DFT-r2SCAN predicts that As at the Al site near the cation-terminated In0.5Ga0.5As(001) interface with Al2O3 on top (2.1 Å into the amorphous Al2O3 from interface 1, the upper cation-terminated (001) face of In0.5Ga0.5As against Al2O3, at a site bonded to 6 O) (remark: one site in one model; one charge is only metastable; includes a wider rearrangement of the stack; not converged with the cell's size; the same calculation in HSE06 missed its lab check) has a defect transition level (+2/0) above E_V of In0.5Ga0.5As of -0.38 eV and a defect transition level (+1/0) above E_V of In0.5Ga0.5As of -1.09 eV.
DFT-HSE06 gives an In-vacancy defect near the interface of pseudomorphically strained In0.5Ga0.5As on InP(001) (2.2 Å deep in In0.5Ga0.5As, measured from interface 1, 4-fold coordinated by As) (remark: one site in one model; one charge is only metastable; the defect moves or rebonds away from this site; this method missed its lab check) a defect transition level (+3/+1) above E_V of In0.5Ga0.5As of -0.13 eV, a depth of the (+3/+1) level below the In0.5Ga0.5As conduction band minimum of 0.64 eV, a defect transition level (+3/+1) above E_V of InP of 0.33 eV, a depth of the (+3/+1) level below the InP conduction band minimum of 0.99 eV, a defect transition level (+2/+1) above E_V of In0.5Ga0.5As of -0.40 eV and a depth of the (+2/+1) level below the In0.5Ga0.5As conduction band minimum of 0.92 eV.